adsorbate-free Cu(111), surface Cu atom (bonded to 9 Cu, and to O of the adsorbate; 0.1 Å above the adsorbate-free surface's top heavy atom) beside intact adsorbed BuOH, areal coverage of 1.14 per square nanometer | r²SCAN+rVV10 | shortest Cu–Cu bond: 2.53 angstrom | longest Cu–Cu bond: 2.56 angstrom | interatomic distance of the Cu-O bond (substrate to adsorbate): 2.17 angstrom